Calculated properties

## cinnabar (HgS) (P3221), -0.8% biaxial strain in the (11-20) plane
PBEsol+D3 results
calculated smallest direct gap: 0.684 eV
experiment: unstrained HgS (P3121): band gap 2.0 eV (red form)

## potassium metaaluminate (KAlO<sub>2</sub>) (Pna2<sub>1</sub>)
DD-r2SCANH results
calculated smallest direct gap: 7.944 eV

## RaMg2SeS2 (Immm)
HSE results
calculated smallest direct gap: 3.175 eV

## plumbic chloride (PbCl<sub>4</sub>) (C2/c), 1.5 GPa
DD-r2SCANH results
calculated smallest direct gap: 3.727 eV